First-principles data

With HSE06, we obtain for Ca3SnO (space group R-3m) a total magnetic moment per atom of 0.00 μB/atom. With r²SCAN+rVV10, we obtain for LiGdGe30Te24Se8 (space group Cm) (remark: the magnetic order is undecided) a total magnetic moment per atom of 0.11 μB/atom. Calculations on Ca$_{4}$MgIr$_{2}$ICl (space group I4/mcm, tetragonal) with PBEsol yield a total magnetic moment per atom of 0.00 μB/atom. Calculations on bixbyite Dy$_{2}$O$_{3}$ with SCAN (remark: 4f moments left out) yield a total magnetic moment per atom of 0.00 μB/atom.